Computed values

- potassium sodium gold oxide KNa₂AuO₂ [Pnnm]: LDA formation energy -1.28 eV per atom
- ScAgSn [P-6m2]: AM05 formation energy -0.47 eV per atom
- YZrZn4 [F-43m]: PET-MAD-S 1.6 (machine-learned potential) formation energy -0.34 eV per atom
- Ag2 Cd1 S3 Se1 Sn1 [Cm]: HSE06 formation energy -0.45 eV per atom